DD-PBE0 run on amorphous Ga2O3 with one added water molecule (intact or forming two hydroxyl groups), at a site beside a void where it rests at charge 0 as two hydroxyls, with O bonded to Ga at 1.82 Å, Ga at 2.08 Å, and O bonded to Ga at 1.88 Å, Ga at 1.98 Å (remark: a learned potential made the glass; not checked against measurements, and a related check on crystals missed; one site in one model) finished: energy difference ΔE (two hydroxyls minus intact molecule) = -0.41 eV